Calculated properties

vdW-DF predicts that a (110) film of CuRuYLa (about 7 Å thick) has a WF of 2.64 eV.

r²SCAN+D3(BJ)-ATM gives a (11-20)-oriented surface of BiAuSr (space group No. 187) (14.3 Å film) a WF of 3.38 eV.

HSEsol predicts that a (100)-oriented surface of Ga3RhSr (space group No. 107) (6.5 Å film) has a WF of 3.64 eV.

MGGAC gives a (001)-oriented surface of SnRuCe (space group No. 12) (19.2 Å film) a WF of 4.19 eV.

PBEsol gives a (11-20)-oriented surface of GaAgMgBa (space group No. 160) (7.0 Å film) a WF of 3.45 eV.

PBEsol predicts that a (111)-oriented surface of In8Ag3Au (space group No. 221) (11.4 Å film) (remark: doubtful) has a WF of 4.10 eV.

PBEsol gives a (100) film of AlAu2Ca2 (about 15 Å thick (on the ordered crystal's own axes)) a WF of 2.81 eV.

HSE06 gives a (10-11) film of Ta6Mo (about 8 Å thick ({653} on the underlying cubic axes), with Nb for the outermost Ta) a WF of 3.86 eV.